Computed values

Calculations on ordered K0.5Rb0.5SeO4F (space group P1) (biaxially strained by -3% in the (010) plane) with HSE yield a computed min. direct gap of 5.706 eV.
With DD-RSH-CAM, we obtain for GaNaCs2Br6 (space group Fm-3m) (in the Cs2NaInBr6 lattice) a computed min. direct gap of 4.097 eV.